Computed values

We ran HSE06 on B on N's site in β-Si3N4 [P63/m] (2c (on the threefold axis) N site, neutral, B relaxed off the site) and found that its interatomic distance between B and the closest of the nitrogen atoms neighboring it or its unrelaxed position is 1.77 Å, its B–N stretching force constant for the nearest N among the neighbors of B and of its initial site is 1.6 eV/Å², its boron–silicon separation (3 closest Si atoms neighbouring B or its initial position) is 1.93 Å and its B–Si bond-stretching force constant k (3 closest Si among the neighbours of B and of its original site) is 13.8 eV/Å². When substitutional B on the N site in wurtzite aluminium nitride (q = +4, off-site relaxation to a geometry resembling B_i + neighboring vacancy) is calculated with r2SCAN, the boron–nitrogen separation (2 closest N atoms neighbouring B or its initial position) is 1.49 Å, the B–N bond-stretching force constant k (2 closest N among the neighbours of B and of its original site) is 16.0 eV/Å², the boron–aluminum separation (2 closest Al atoms neighbouring B or its initial position) is 2.14 Å, the B–Al bond-stretching force constant k (2 closest Al among the neighbours of B and of its original site) is 7.8 eV/Å², the B–Al distance for the 3rd nearest Al atom among the neighbors of B and of its initial site is 2.16 Å and the B–Al stretching force constant for the 3rd nearest Al among the neighbors of B and of its initial site is 8.4 eV/Å².